Calculations on the band of the bend of OH bonded to Si (one mode per cell) at the reacting site before the step Mg-O-H* + Hf(NMe2)4 → Mg-O-Hf(NMe2)3* + HNMe2 (earlier: MgCp2 binds at O-H and loses Cp as CpH, then H2O replaces the grafted group's Cp with OH, releasing CpH) on OH-terminated α-cristobalite SiO₂(101) with 4.9 single Si-OH groups per nm² (in-plane cell area of 1.6 nm²) with PBEsol (remark: not checked against measurements; other bonds also changed, which the equation doesn't show) yield an out-of-plane IR intensity per cell of 31 km/mol.